Relaxed structures from a DFT study of OOH adsorbed on Ir(111) precovered with 1.9 (EtCp) per nm²

They can include metastable forms and reference structures, such as a clean host or a free molecule. Learned potentials proposed many of the starting structures, and made any amorphous part.

A slab (C21H28Ir150O2), relaxed in rev-vdW-DF2 with the first 100 atoms held:
201
Lattice="13.643 0 0 -6.8215 11.8152 0 0 0 30" pbc="T T F"
Ir 1.364 0.788 6
Ir 4.093 0.788 6
Ir 6.821 0.788 6
Ir 9.55 0.788 6
Ir 12.279 0.788 6
Ir 0 3.151 6
Ir 2.729 3.151 6
Ir 5.457 3.151 6
Ir 8.186 3.151 6
Ir 10.914 3.151 6
Ir -1.364 5.514 6
Ir 1.364 5.514 6
Ir 4.093 5.514 6
Ir 6.822 5.514 6
Ir 9.55 5.514 6
Ir -2.729 7.877 6
Ir 0 7.877 6
Ir 2.729 7.877 6
Ir 5.457 7.877 6
Ir 8.186 7.877 6
Ir -4.093 10.24 6
Ir -1.364 10.24 6
Ir 1.364 10.24 6
Ir 4.093 10.24 6
Ir 6.822 10.24 6
Ir 0 0 8.228
Ir 2.729 0 8.228
Ir 5.457 0 8.228
Ir 8.186 0 8.228
Ir 10.914 0 8.228
Ir -1.364 2.363 8.228
Ir 1.364 2.363 8.228
Ir 4.093 2.363 8.228
Ir 6.822 2.363 8.228
Ir 9.55 2.363 8.228
Ir -2.729 4.726 8.228
Ir 0 4.726 8.228
Ir 2.729 4.726 8.228
Ir 5.457 4.726 8.228
Ir 8.186 4.726 8.228
Ir -4.093 7.089 8.228
Ir -1.364 7.089 8.228
Ir 1.364 7.089 8.228
Ir 4.093 7.089 8.228
Ir 6.821 7.089 8.228
Ir -5.457 9.452 8.228
Ir -2.729 9.452 8.228
Ir 0 9.452 8.228
Ir 2.729 9.452 8.228
Ir 5.457 9.452 8.228
Ir 0 1.575 10.456
Ir 2.729 1.575 10.456
Ir 5.457 1.575 10.456
Ir 8.186 1.575 10.456
Ir 10.914 1.575 10.456
Ir -1.364 3.938 10.456
Ir 1.364 3.938 10.456
Ir 4.093 3.938 10.456
Ir 6.822 3.938 10.456
Ir 9.55 3.938 10.456
Ir -2.729 6.301 10.456
Ir 0 6.301 10.456
Ir 2.729 6.301 10.456
Ir 5.457 6.301 10.456
Ir 8.186 6.301 10.456
Ir -4.093 8.665 10.456
Ir -1.364 8.665 10.456
Ir 1.364 8.665 10.456
Ir 4.093 8.665 10.456
Ir 6.821 8.665 10.456
Ir -5.457 11.027 10.456
Ir -2.729 11.027 10.456
Ir 0 11.027 10.456
Ir 2.729 11.027 10.456
Ir 5.457 11.027 10.456
Ir 1.364 0.788 12.684
Ir 4.093 0.788 12.684
Ir 6.821 0.788 12.684
Ir 9.55 0.788 12.684
Ir 12.279 0.788 12.684
Ir 0 3.151 12.684
Ir 2.729 3.151 12.684
Ir 5.457 3.151 12.684
Ir 8.186 3.151 12.684
Ir 10.914 3.151 12.684
Ir -1.364 5.514 12.684
Ir 1.364 5.514 12.684
Ir 4.093 5.514 12.684
Ir 6.822 5.514 12.684
Ir 9.55 5.514 12.684
Ir -2.729 7.877 12.684
Ir 0 7.877 12.684
Ir 2.729 7.877 12.684
Ir 5.457 7.877 12.684
Ir 8.186 7.877 12.684
Ir -4.093 10.24 12.684
Ir -1.364 10.24 12.684
Ir 1.364 10.24 12.684
Ir 4.093 10.24 12.684
Ir 6.822 10.24 12.684
Ir 0 0.011 14.889
Ir 2.726 0.004 14.903
Ir 8.187 0.022 14.909
Ir 10.912 0.017 14.901
Ir 4.081 2.36 14.906
Ir 6.821 2.355 14.905
Ir 9.551 2.36 14.91
Ir -2.722 4.712 14.913
Ir 0.018 4.706 14.949
Ir 2.714 4.724 14.941
Ir 5.454 4.744 14.9
Ir 8.189 4.721 14.891
Ir -1.363 7.086 14.882
Ir 1.377 7.076 14.908
Ir 4.097 7.084 14.905
Ir 6.801 7.075 14.909
Ir 9.545 7.089 14.879
Ir 5.451 9.448 14.899
Ir -5.46 9.467 14.894
Ir -2.73 9.479 14.908
Ir 0.003 9.457 14.883
Ir 2.737 9.456 14.9
Ir -1.377 11.811 14.892
Ir 1.375 2.388 14.956
Ir 12.253 2.366 14.972
Ir 5.467 1.577 17.037
Ir 4.133 3.925 17.043
Ir 6.803 3.951 17.043
Ir -4.092 8.635 17.045
Ir 2.725 11.005 17.049
Ir -0.032 1.536 17.056
Ir -1.362 3.981 17.121
Ir 9.557 3.956 17.13
Ir -2.754 6.337 17.051
Ir 8.204 6.304 17.059
Ir -0.014 6.358 17.062
Ir -1.352 8.659 17.065
Ir 1.339 8.693 17.052
Ir 4.11 8.69 17.149
Ir 6.847 8.674 17.051
Ir -5.468 10.998 17.148
Ir -0.006 11 17.056
Ir 5.468 11.021 17.061
Ir 2.744 1.556 17.217
Ir 8.145 1.569 17.235
Ir 1.373 3.931 17.183
Ir 2.723 6.332 17.231
Ir 10.918 1.542 17.338
Ir 5.506 6.311 17.314
Ir -2.711 10.99 17.322
O 1.263 3.863 19.02
O -1.22 4.494 19.037
C 2.022 0.973 19.233
C 8.281 2.589 19.23
C 9.542 3.381 19.182
C 4.137 8.107 19.193
C -4.955 11.305 19.191
C 4.188 0.038 19.339
C 8.588 1.186 19.301
C 3.416 1.31 19.288
C 10.631 2.361 19.329
H -0.252 4.31 19.271
C 4.8 5.818 19.332
C 3.318 5.865 19.296
C 2.923 7.24 19.257
C 5.308 7.167 19.343
C 10.07 1.045 19.417
C -3.561 10.749 19.351
H 8.03 6.212 19.511
H -1.382 8.869 19.53
H 5.695 11.241 19.458
H 1.241 1.654 19.576
H 7.334 3.02 19.564
H 1.966 7.609 19.633
H 6.965 8.506 19.62
H -3.915 8.647 19.588
H 7.929 0.433 19.741
H 3.797 2.242 19.709
H 2.682 5.052 19.66
H 11.583 2.651 19.767
H 9.619 4.284 19.8
H 5.325 4.969 19.772
H 4.153 8.99 19.842
H -5.723 10.866 19.841
H -1.638 11.81 19.785
H 3.293 10.798 19.963
C 6.506 7.636 20.137
C -3.391 9.465 20.128
C 3.757 11.743 20.294
C 7.571 6.595 20.445
C 5.262 11.584 20.42
C -1.97 9.036 20.454
H 12.578 0.716 20.684
H 7.155 5.734 20.993
H -1.97 8.089 21.014
H 8.377 7.029 21.055
H 6.101 8.037 21.088
H -3.958 9.604 21.071
H -1.44 9.793 21.053
H 5.512 10.837 21.189
H 10.151 0.136 21.296

A slab (C21H28Ir150O2), relaxed in rev-vdW-DF2 with the first 100 atoms held:
201
Lattice="13.643 0 0 -6.8215 11.8152 0 0 0 30" pbc="T T F"
Ir 1.364 0.788 6
Ir 4.093 0.788 6
Ir 6.821 0.788 6
Ir 9.55 0.788 6
Ir 12.279 0.788 6
Ir 0 3.151 6
Ir 2.729 3.151 6
Ir 5.457 3.151 6
Ir 8.186 3.151 6
Ir 10.914 3.151 6
Ir -1.364 5.514 6
Ir 1.364 5.514 6
Ir 4.093 5.514 6
Ir 6.822 5.514 6
Ir 9.55 5.514 6
Ir -2.729 7.877 6
Ir 0 7.877 6
Ir 2.729 7.877 6
Ir 5.457 7.877 6
Ir 8.186 7.877 6
Ir -4.093 10.24 6
Ir -1.364 10.24 6
Ir 1.364 10.24 6
Ir 4.093 10.24 6
Ir 6.822 10.24 6
Ir 0 0 8.228
Ir 2.729 0 8.228
Ir 5.457 0 8.228
Ir 8.186 0 8.228
Ir 10.914 0 8.228
Ir -1.364 2.363 8.228
Ir 1.364 2.363 8.228
Ir 4.093 2.363 8.228
Ir 6.822 2.363 8.228
Ir 9.55 2.363 8.228
Ir -2.729 4.726 8.228
Ir 0 4.726 8.228
Ir 2.729 4.726 8.228
Ir 5.457 4.726 8.228
Ir 8.186 4.726 8.228
Ir -4.093 7.089 8.228
Ir -1.364 7.089 8.228
Ir 1.364 7.089 8.228
Ir 4.093 7.089 8.228
Ir 6.821 7.089 8.228
Ir -5.457 9.452 8.228
Ir -2.729 9.452 8.228
Ir 0 9.452 8.228
Ir 2.729 9.452 8.228
Ir 5.457 9.452 8.228
Ir 0 1.575 10.456
Ir 2.729 1.575 10.456
Ir 5.457 1.575 10.456
Ir 8.186 1.575 10.456
Ir 10.914 1.575 10.456
Ir -1.364 3.938 10.456
Ir 1.364 3.938 10.456
Ir 4.093 3.938 10.456
Ir 6.822 3.938 10.456
Ir 9.55 3.938 10.456
Ir -2.729 6.301 10.456
Ir 0 6.301 10.456
Ir 2.729 6.301 10.456
Ir 5.457 6.301 10.456
Ir 8.186 6.301 10.456
Ir -4.093 8.665 10.456
Ir -1.364 8.665 10.456
Ir 1.364 8.665 10.456
Ir 4.093 8.665 10.456
Ir 6.821 8.665 10.456
Ir -5.457 11.027 10.456
Ir -2.729 11.027 10.456
Ir 0 11.027 10.456
Ir 2.729 11.027 10.456
Ir 5.457 11.027 10.456
Ir 1.364 0.788 12.684
Ir 4.093 0.788 12.684
Ir 6.821 0.788 12.684
Ir 9.55 0.788 12.684
Ir 12.279 0.788 12.684
Ir 0 3.151 12.684
Ir 2.729 3.151 12.684
Ir 5.457 3.151 12.684
Ir 8.186 3.151 12.684
Ir 10.914 3.151 12.684
Ir -1.364 5.514 12.684
Ir 1.364 5.514 12.684
Ir 4.093 5.514 12.684
Ir 6.822 5.514 12.684
Ir 9.55 5.514 12.684
Ir -2.729 7.877 12.684
Ir 0 7.877 12.684
Ir 2.729 7.877 12.684
Ir 5.457 7.877 12.684
Ir 8.186 7.877 12.684
Ir -4.093 10.24 12.684
Ir -1.364 10.24 12.684
Ir 1.364 10.24 12.684
Ir 4.093 10.24 12.684
Ir 6.822 10.24 12.684
Ir 0 0.012 14.889
Ir 2.726 0.004 14.903
Ir 8.186 0.022 14.909
Ir 10.912 0.018 14.901
Ir 4.081 2.36 14.907
Ir 6.821 2.355 14.905
Ir 9.55 2.361 14.911
Ir -2.722 4.713 14.912
Ir 0.017 4.707 14.949
Ir 2.713 4.723 14.941
Ir 5.454 4.743 14.899
Ir 8.188 4.721 14.89
Ir -1.363 7.085 14.883
Ir 1.377 7.076 14.911
Ir 4.097 7.085 14.905
Ir 6.803 7.074 14.908
Ir 9.545 7.09 14.879
Ir 5.451 9.448 14.898
Ir -5.46 9.467 14.894
Ir -2.73 9.479 14.908
Ir 0.003 9.457 14.883
Ir 2.737 9.456 14.9
Ir -1.377 11.811 14.892
Ir 1.375 2.388 14.956
Ir 12.253 2.366 14.971
Ir 5.467 1.577 17.037
Ir 4.133 3.924 17.042
Ir 6.805 3.952 17.043
Ir -4.094 8.633 17.044
Ir 6.846 8.676 17.048
Ir 2.724 11.006 17.048
Ir -0.033 1.536 17.056
Ir -1.362 3.981 17.119
Ir 9.553 3.958 17.131
Ir -2.756 6.337 17.052
Ir 8.205 6.304 17.059
Ir -0.013 6.357 17.064
Ir -1.352 8.659 17.066
Ir 1.339 8.693 17.053
Ir 4.107 8.691 17.15
Ir -5.469 10.998 17.147
Ir -0.006 11 17.056
Ir 5.466 11.022 17.061
Ir 2.744 1.556 17.218
Ir 8.146 1.568 17.238
Ir 1.373 3.931 17.183
Ir 2.723 6.332 17.235
Ir 10.918 1.544 17.34
Ir 5.503 6.313 17.294
Ir -2.712 10.989 17.323
O 1.265 3.864 19.021
O -1.216 4.509 19.033
C 2.022 0.971 19.233
C 8.278 2.581 19.231
C 9.533 3.383 19.182
C 4.146 8.102 19.195
C -4.957 11.304 19.191
C 4.186 0.033 19.34
C 8.595 1.18 19.302
C 3.416 1.307 19.289
C 10.629 2.37 19.329
H -0.25 4.319 19.268
C 4.822 5.816 19.319
C 3.34 5.854 19.297
C 2.936 7.228 19.265
C 5.322 7.167 19.317
C 10.079 1.05 19.417
C -3.565 10.746 19.351
H -1.396 8.848 19.523
H 5.714 11.256 19.463
H 1.241 1.653 19.577
H 7.329 3.005 19.567
H 1.98 7.589 19.648
H -3.932 8.645 19.601
H 7.942 0.422 19.741
H 3.8 2.237 19.711
H 2.709 5.038 19.663
H 6.92 8.562 19.665
H 11.58 2.668 19.766
H 9.602 4.288 19.798
H 5.364 4.977 19.761
H 4.161 8.987 19.841
H -5.726 10.866 19.84
H -1.641 11.803 19.786
H 7.372 6.87 19.883
H 3.319 10.805 19.97
C 6.56 7.593 20.067
C -3.398 9.462 20.131
C 3.775 11.755 20.298
C 5.282 11.61 20.422
C -1.977 9.026 20.45
H 12.592 0.75 20.668
H -1.979 8.084 21.017
H -1.437 9.784 21.039
H -3.957 9.61 21.079
H 5.541 10.879 21.203
H 10.169 0.148 21.3
C 6.288 7.719 21.572
H 5.488 8.445 21.78
H 5.98 6.751 21.998
H 7.193 8.051 22.101

A slab (C21H28Ir150O2), relaxed in rev-vdW-DF2 with the first 100 atoms held:
201
Lattice="13.643 0 0 -6.8215 11.8152 0 0 0 30" pbc="T T F"
Ir 1.364 0.788 6
Ir 4.093 0.788 6
Ir 6.821 0.788 6
Ir 9.55 0.788 6
Ir 12.279 0.788 6
Ir 0 3.151 6
Ir 2.729 3.151 6
Ir 5.457 3.151 6
Ir 8.186 3.151 6
Ir 10.914 3.151 6
Ir -1.364 5.514 6
Ir 1.364 5.514 6
Ir 4.093 5.514 6
Ir 6.822 5.514 6
Ir 9.55 5.514 6
Ir -2.729 7.877 6
Ir 0 7.877 6
Ir 2.729 7.877 6
Ir 5.457 7.877 6
Ir 8.186 7.877 6
Ir -4.093 10.24 6
Ir -1.364 10.24 6
Ir 1.364 10.24 6
Ir 4.093 10.24 6
Ir 6.822 10.24 6
Ir 0 0 8.228
Ir 2.729 0 8.228
Ir 5.457 0 8.228
Ir 8.186 0 8.228
Ir 10.914 0 8.228
Ir -1.364 2.363 8.228
Ir 1.364 2.363 8.228
Ir 4.093 2.363 8.228
Ir 6.822 2.363 8.228
Ir 9.55 2.363 8.228
Ir -2.729 4.726 8.228
Ir 0 4.726 8.228
Ir 2.729 4.726 8.228
Ir 5.457 4.726 8.228
Ir 8.186 4.726 8.228
Ir -4.093 7.089 8.228
Ir -1.364 7.089 8.228
Ir 1.364 7.089 8.228
Ir 4.093 7.089 8.228
Ir 6.821 7.089 8.228
Ir -5.457 9.452 8.228
Ir -2.729 9.452 8.228
Ir 0 9.452 8.228
Ir 2.729 9.452 8.228
Ir 5.457 9.452 8.228
Ir 0 1.575 10.456
Ir 2.729 1.575 10.456
Ir 5.457 1.575 10.456
Ir 8.186 1.575 10.456
Ir 10.914 1.575 10.456
Ir -1.364 3.938 10.456
Ir 1.364 3.938 10.456
Ir 4.093 3.938 10.456
Ir 6.822 3.938 10.456
Ir 9.55 3.938 10.456
Ir -2.729 6.301 10.456
Ir 0 6.301 10.456
Ir 2.729 6.301 10.456
Ir 5.457 6.301 10.456
Ir 8.186 6.301 10.456
Ir -4.093 8.665 10.456
Ir -1.364 8.665 10.456
Ir 1.364 8.665 10.456
Ir 4.093 8.665 10.456
Ir 6.821 8.665 10.456
Ir -5.457 11.027 10.456
Ir -2.729 11.027 10.456
Ir 0 11.027 10.456
Ir 2.729 11.027 10.456
Ir 5.457 11.027 10.456
Ir 1.364 0.788 12.684
Ir 4.093 0.788 12.684
Ir 6.821 0.788 12.684
Ir 9.55 0.788 12.684
Ir 12.279 0.788 12.684
Ir 0 3.151 12.684
Ir 2.729 3.151 12.684
Ir 5.457 3.151 12.684
Ir 8.186 3.151 12.684
Ir 10.914 3.151 12.684
Ir -1.364 5.514 12.684
Ir 1.364 5.514 12.684
Ir 4.093 5.514 12.684
Ir 6.822 5.514 12.684
Ir 9.55 5.514 12.684
Ir -2.729 7.877 12.684
Ir 0 7.877 12.684
Ir 2.729 7.877 12.684
Ir 5.457 7.877 12.684
Ir 8.186 7.877 12.684
Ir -4.093 10.24 12.684
Ir -1.364 10.24 12.684
Ir 1.364 10.24 12.684
Ir 4.093 10.24 12.684
Ir 6.822 10.24 12.684
Ir -0.002 0.012 14.887
Ir 2.726 0.003 14.9
Ir 8.186 0.023 14.91
Ir 10.912 0.019 14.9
Ir 4.078 2.357 14.913
Ir 6.822 2.355 14.905
Ir 9.551 2.361 14.91
Ir -2.723 4.714 14.913
Ir 0.019 4.708 14.947
Ir 2.715 4.723 14.942
Ir 5.454 4.743 14.901
Ir 8.188 4.72 14.892
Ir -1.363 7.086 14.882
Ir 1.376 7.075 14.911
Ir 4.096 7.084 14.905
Ir 6.801 7.074 14.908
Ir 9.545 7.09 14.882
Ir 5.451 9.447 14.898
Ir -5.458 9.464 14.893
Ir -2.729 9.478 14.906
Ir 0.002 9.457 14.884
Ir 2.736 9.456 14.9
Ir -1.381 11.809 14.899
Ir 1.374 2.389 14.952
Ir 12.255 2.367 14.968
Ir 5.468 1.578 17.042
Ir 4.135 3.922 17.046
Ir 6.805 3.951 17.044
Ir -4.087 8.637 17.049
Ir 6.847 8.671 17.048
Ir 2.725 11.005 17.048
Ir -0.032 1.54 17.053
Ir -1.359 3.985 17.114
Ir 9.558 3.957 17.128
Ir -2.755 6.341 17.052
Ir 8.205 6.308 17.059
Ir -0.014 6.357 17.067
Ir -1.357 8.658 17.066
Ir 1.341 8.692 17.05
Ir 4.108 8.69 17.149
Ir -5.474 10.997 17.121
Ir -0.003 11.001 17.056
Ir 5.466 11.02 17.058
Ir 2.748 1.553 17.222
Ir 8.152 1.57 17.241
Ir 1.376 3.929 17.182
Ir 2.724 6.33 17.232
Ir 10.925 1.545 17.338
Ir 5.505 6.311 17.312
Ir -2.698 11.001 17.341
O 1.265 3.853 19.02
O -1.2 4.555 19.018
C 1.943 0.931 19.225
C 8.306 2.587 19.236
C 9.557 3.396 19.183
C 4.131 8.106 19.193
C -5.026 11.264 19.173
C 8.636 1.189 19.299
C 3.333 1.274 19.3
C 10.661 2.39 19.326
H -0.24 4.346 19.261
C 4.808 5.821 19.334
C 3.325 5.859 19.297
C 2.921 7.232 19.258
C 5.308 7.173 19.342
C -3.635 10.732 19.302
C 4.126 0.005 19.408
C 10.118 1.067 19.411
H 8.028 6.229 19.493
H 5.737 11.279 19.454
H 1.153 1.61 19.554
H 7.358 3.006 19.579
H 1.964 7.595 19.636
H 6.956 8.524 19.599
H -0.222 10.245 19.566
H 8.002 0.424 19.747
H 3.696 2.203 19.745
H 2.694 5.043 19.661
H -3.451 9.741 19.722
H 11.612 2.693 19.757
H 9.625 4.302 19.797
H 5.339 4.975 19.774
H 4.142 8.989 19.843
H -5.796 10.805 19.803
H 5.997 0.844 19.991
H 3.343 10.824 19.966
C 6.507 7.654 20.124
C 5.327 0.033 20.323
C 3.805 11.771 20.295
C 7.586 6.626 20.429
C 5.309 11.614 20.421
C -0.723 10.548 20.503
H 12.624 0.745 20.691
H -1.382 9.717 20.798
H 7.189 5.774 21.003
H 8.403 7.079 21.009
H 6.107 8.058 21.076
H 5.562 10.862 21.184
H 10.198 0.168 21.297
H 4.933 0.356 21.308
H 0.044 10.66 21.285

A slab (C21H28Ir150O2), relaxed in rev-vdW-DF2 with the first 100 atoms held:
201
Lattice="13.643 0 0 -6.8215 11.8152 0 0 0 30" pbc="T T F"
Ir 1.364 0.788 6
Ir 4.093 0.788 6
Ir 6.821 0.788 6
Ir 9.55 0.788 6
Ir 12.279 0.788 6
Ir 0 3.151 6
Ir 2.729 3.151 6
Ir 5.457 3.151 6
Ir 8.186 3.151 6
Ir 10.914 3.151 6
Ir -1.364 5.514 6
Ir 1.364 5.514 6
Ir 4.093 5.514 6
Ir 6.822 5.514 6
Ir 9.55 5.514 6
Ir -2.729 7.877 6
Ir 0 7.877 6
Ir 2.729 7.877 6
Ir 5.457 7.877 6
Ir 8.186 7.877 6
Ir -4.093 10.24 6
Ir -1.364 10.24 6
Ir 1.364 10.24 6
Ir 4.093 10.24 6
Ir 6.822 10.24 6
Ir 0 0 8.228
Ir 2.729 0 8.228
Ir 5.457 0 8.228
Ir 8.186 0 8.228
Ir 10.914 0 8.228
Ir -1.364 2.363 8.228
Ir 1.364 2.363 8.228
Ir 4.093 2.363 8.228
Ir 6.822 2.363 8.228
Ir 9.55 2.363 8.228
Ir -2.729 4.726 8.228
Ir 0 4.726 8.228
Ir 2.729 4.726 8.228
Ir 5.457 4.726 8.228
Ir 8.186 4.726 8.228
Ir -4.093 7.089 8.228
Ir -1.364 7.089 8.228
Ir 1.364 7.089 8.228
Ir 4.093 7.089 8.228
Ir 6.821 7.089 8.228
Ir -5.457 9.452 8.228
Ir -2.729 9.452 8.228
Ir 0 9.452 8.228
Ir 2.729 9.452 8.228
Ir 5.457 9.452 8.228
Ir 0 1.575 10.456
Ir 2.729 1.575 10.456
Ir 5.457 1.575 10.456
Ir 8.186 1.575 10.456
Ir 10.914 1.575 10.456
Ir -1.364 3.938 10.456
Ir 1.364 3.938 10.456
Ir 4.093 3.938 10.456
Ir 6.822 3.938 10.456
Ir 9.55 3.938 10.456
Ir -2.729 6.301 10.456
Ir 0 6.301 10.456
Ir 2.729 6.301 10.456
Ir 5.457 6.301 10.456
Ir 8.186 6.301 10.456
Ir -4.093 8.665 10.456
Ir -1.364 8.665 10.456
Ir 1.364 8.665 10.456
Ir 4.093 8.665 10.456
Ir 6.821 8.665 10.456
Ir -5.457 11.027 10.456
Ir -2.729 11.027 10.456
Ir 0 11.027 10.456
Ir 2.729 11.027 10.456
Ir 5.457 11.027 10.456
Ir 1.364 0.788 12.684
Ir 4.093 0.788 12.684
Ir 6.821 0.788 12.684
Ir 9.55 0.788 12.684
Ir 12.279 0.788 12.684
Ir 0 3.151 12.684
Ir 2.729 3.151 12.684
Ir 5.457 3.151 12.684
Ir 8.186 3.151 12.684
Ir 10.914 3.151 12.684
Ir -1.364 5.514 12.684
Ir 1.364 5.514 12.684
Ir 4.093 5.514 12.684
Ir 6.822 5.514 12.684
Ir 9.55 5.514 12.684
Ir -2.729 7.877 12.684
Ir 0 7.877 12.684
Ir 2.729 7.877 12.684
Ir 5.457 7.877 12.684
Ir 8.186 7.877 12.684
Ir -4.093 10.24 12.684
Ir -1.364 10.24 12.684
Ir 1.364 10.24 12.684
Ir 4.093 10.24 12.684
Ir 6.822 10.24 12.684
Ir 5.456 0.002 14.881
Ir -1.358 2.357 14.899
Ir 1.357 2.358 14.901
Ir 4.091 2.374 14.896
Ir 6.822 2.383 14.908
Ir 9.554 2.366 14.89
Ir -2.726 4.736 14.902
Ir 0.003 4.748 14.92
Ir 2.732 4.724 14.898
Ir 5.46 4.729 14.913
Ir 8.173 4.719 14.899
Ir -4.091 7.086 14.904
Ir -1.36 7.09 14.915
Ir 1.354 7.078 14.902
Ir 4.106 7.082 14.908
Ir 6.81 7.083 14.911
Ir -2.718 9.449 14.9
Ir -0.007 9.439 14.897
Ir -5.459 9.463 14.903
Ir 2.733 9.453 14.902
Ir 5.463 9.463 14.894
Ir -4.115 11.801 14.915
Ir 1.384 11.8 14.928
Ir 4.09 11.793 14.939
Ir 6.821 11.812 14.912
Ir 5.456 1.544 17.046
Ir 2.711 6.309 17.048
Ir 8.21 6.313 17.046
Ir -4.104 8.671 17.044
Ir 1.377 8.669 17.04
Ir 6.824 8.653 17.044
Ir 2.748 1.591 17.054
Ir 8.189 1.59 17.067
Ir 10.89 1.611 17.052
Ir -1.372 3.917 17.057
Ir 1.375 3.937 17.07
Ir 9.556 3.926 17.07
Ir 4.085 8.658 17.061
Ir -2.716 11.039 17.064
Ir -0.031 11.044 17.057
Ir 0.009 1.601 17.151
Ir 4.08 3.919 17.153
Ir -2.747 6.283 17.163
Ir -1.377 8.696 17.25
Ir 2.693 11.038 17.195
Ir 5.449 11.022 17.228
Ir 6.836 3.909 17.317
Ir 0.015 6.276 17.325
Ir 5.445 6.325 17.262
Ir -5.432 11.036 17.305
C 12.435 0.112 19.246
C -0.002 0.99 19.195
C 4.587 4.232 19.197
C -2.219 6.615 19.201
H 2.956 9.147 19.166
O 2.64 11.052 19.176
C 1.177 0.059 19.326
C 5.976 3.663 19.348
C 6.917 4.756 19.336
C 4.759 5.716 19.259
C 6.159 6.038 19.307
C 0.101 7.18 19.331
C -2.067 8.102 19.257
C -0.674 8.448 19.301
C 7.506 10.519 19.323
C 6.019 10.551 19.297
C -0.819 6.069 19.353
H 8.131 1.742 19.48
H 1.351 4.142 19.541
H 11.463 0.454 19.609
H 5.591 1.565 19.595
H -2.863 8.745 19.639
H 2.754 1.468 19.694
H -1.161 3.976 19.693
H 3.975 6.367 19.652
H 6.568 6.951 19.742
H -0.263 9.368 19.72
H 5.41 9.757 19.73
H -0.006 1.877 19.838
H 3.815 3.797 19.848
H 7.914 4.699 19.776
H 1.098 7.152 19.772
O 2.478 9.74 19.817
H 8.05 9.682 19.767
H -2.986 6.17 19.851
H -3.59 11.596 19.888
C 2.409 0.489 20.083
C 6.142 2.375 20.12
C -0.622 4.817 20.177
C 7.563 1.924 20.415
C 0.818 4.424 20.473
H 1.379 5.247 20.943
H 7.568 0.977 20.972
H 8.121 2.675 20.997
H 5.599 2.525 21.077
H -1.153 4.998 21.133
H 0.855 3.564 21.158
C 2.138 0.586 21.591
H 1.325 1.293 21.812
H -4.971 11.421 22.002
H 3.038 0.928 22.123
